{"formula": "Co15LiMn8Si8", "sg": "F-43m, #216", "xc": "HSE06", "density of states within about 0.4 eV of the Fermi level [states/eV per atom]": 0.198, "spin polarisation near the Fermi level [%]": 51.59, "largest spin moment on one atom [μB]": 3.569}
{"formula": "CdCu2S2Se2Sn", "sg": "C2, #5", "case": "Pb(Sn), 1/4 substitution", "xc": "HSE06", "remark": "doubtful", "calculated widest gap near the Fermi level [eV]": 0.688}
{"formula": "Ga8Sr3", "sg": "C2/m, #12", "case": "Si(Ga) (site 2 of 4), 1/24 substitution", "xc": "PET-MAD-S 1.6 (machine-learned potential)", "substitution energy [eV]": 0.05}
{"formula": "Ga7InP8", "sg": "Amm2, #38", "case": "neutral V(P) (site 3 of 4), calculated in a cell of 32 atoms", "xc": "rSCAN", "calculated widest gap near the Fermi level [eV]": 0.455, "calculated gap between filled and empty levels [eV]": 0.000}
{"formula": "Ni3PdPt", "sg": "C2/m, #12", "case": "Co(Pd), 1/6 substitution", "xc": "r²SCAN", "density of states within about 0.4 eV of the Fermi level [states/eV per atom]": 1.015, "spin polarisation near the Fermi level [%]": -67.02, "net spin moment of the cell [μB]": 20.05, "largest spin moment on one atom [μB]": 2.198}
{"formula": "BiSb3Te6", "sg": "Imm2, #44", "xc": "HSE06", "remark": "doubtful: it includes the strain energy of another functional's geometry", "energy of formation [eV per atom]": 0.04}
{"formula": "CoSTe", "case": "P(S) in a sheet, 1/12 substitution", "xc": "r2SCAN+SOC", "remark": "doubtful: it includes the strain energy of another functional's geometry", "substitution energy [eV]": 0.65}
{"formula": "Au4Ba2Ge3Zn", "sg": "P-4m2, #115", "xc": "LDA", "density of states within about 0.4 eV of the Fermi level [states/eV per atom]": 0.444}
{"formula": "CoNiCu2", "sg": "P3m1", "xc": "optB88-vdW", "density of states within about 0.4 eV of the Fermi level [states/eV per atom]": 0.884, "spin polarisation near the Fermi level [%]": -55.92, "largest spin moment on one atom [μB]": 1.559}
{"formula": "La5SSe4", "sg": "I4/mmm, #139", "case": "(110) surface plane, 12.0 Å thick layer", "xc": "HSE06", "density of states within about 0.2 eV of the Fermi level [states/eV per atom]": 0.470}
{"formula": "Ca3Ag2", "sg": "P4/mbm", "case": "(100) surface, 12.0 Å film", "xc": "HSE12s+SOC", "calculated band gap [eV]": 0.00}
{"formula": "AuCu3LiZr", "sg": "R3m, #160", "xc": "MS0", "energy of formation [eV per atom]": -0.28}
{"formula": "AsMn2V", "sg": "Fm-3m, #225", "case": "P(As), 1/8 substitution", "xc": "r²SCAN", "density of states within about 0.4 eV of the Fermi level [states/eV per atom]": 0.347}
{"formula": "Ba3Fe3O14Si2Ta", "sg": "P321, #150", "case": "neutral V(Ba), 46-atom supercell, elemental reference states", "xc": "r2SCAN+rVV10", "remark": "not the ground state", "defect formation energy [eV]": 9.60}
{"formula": "purple plague (Al2Au)", "sg": "Fm-3m, #225", "case": "Ru(Au), 1/8 substitution", "xc": "r²SCAN", "density of states within about 0.4 eV of the Fermi level [states/eV per atom]": 0.343}
{"formula": "chalcopyrite CuInS2", "sg": "I-42d", "case": "Zr substituting for In, 1 in 8", "xc": "r²SCAN", "net spin moment of the cell [μB]": 0.926, "largest spin moment on one atom [μB]": 0.433}
{"formula": "AlCoCu2", "sg": "R3m, #160", "xc": "HSE06", "density of states within about 0.2 eV of the Fermi level [states/eV per atom]": 0.254, "spin polarisation near the Fermi level [%]": -20.48, "largest spin moment on one atom [μB]": 1.851}
{"formula": "double perovskite AlO6Sr2Ta", "sg": "Fm-3m, #225", "case": "Ca(Sr), 1/8 substitution", "xc": "MACE-MPA-0 (machine-learned potential)", "substitution energy [eV]": 0.25}
{"formula": "L10 IrNb", "case": "(101) surface plane, 11.4 Å thick layer", "xc": "MS-B86bl", "remark": "doubtful: the cells may differ in a second way, such as a distortion that only some of them made, so their differences needn't come from the stated change", "density of states within about 0.2 eV of the Fermi level [states/eV per atom]": 0.612}
{"formula": "BaMg11Zn", "sg": "P-1, #2", "case": "neutral Zn(Mg) (next to 8 Mg and 2 Zn), calculated in a cell of 26 atoms", "xc": "r²SCAN", "mean outward shift of the defect site's first shell of neighbours [Å]": -0.077, "largest shift of a host atom [Å]": 0.108}
{"formula": "Al4Pt2TiW", "sg": "Pmm2, #25", "case": "neutral Pt(Al) (site 4 of 4), calculated in a cell of 32 atoms", "xc": "OFR2", "density of states within about 0.4 eV of the Fermi level [states/eV per atom]": 0.624}
{"formula": "D03 Fe3Ga", "case": "Cu(Fe) (next to 8 Fe), 1/24 substitution", "xc": "PET-OMat-S (machine-learned potential)", "substitution energy [eV]": 0.50}
{"formula": "La11ZrZn12Sn12", "sg": "P-31m", "xc": "r²SCAN", "density of states within about 0.4 eV of the Fermi level [states/eV per atom]": 0.312}
{"formula": "CoNb2", "case": "thin (101)-oriented layer, thickness: approx. 10 Å", "xc": "PBEsol", "calculated band gap [eV]": 0.00}